{"compound": "Na2RuCl6", "space_group": "R-3", "system": "on the lattice of Na2RuBr6", "method": "DFT (LDA)", "net magnetization [μB/atom]": 0.2}
{"compound": "HfZr3N", "space_group": "Pm-3m", "method": "DFT (PBEsol)", "lowest q = 0 optical phonon frequency ν_opt (minus sign if imaginary) [cm-1]": 142.0, "electron-phonon mass enhancement parameter λ": 0.496, "electron mean free path (EMFP) at 300 K [nm]": 4.252}
{"compound": "Sc2InN3", "space_group": "P-3m1", "system": "+0.5% uniaxial strain along [0001]", "method": "PET-OMat-S (machine-learned potential)", "E_strained − E_unstrained [meV per atom]": 0.280, "uniaxial normal stress (compression negative) [GPa]": 1.532}
{"compound": "RuPt2Al4", "space_group": "R-3m", "system": "-2% uniaxial strain along [0001]", "method": "hybrid DFT (HSE06)", "calculated electronic band gap [eV]": 0.0}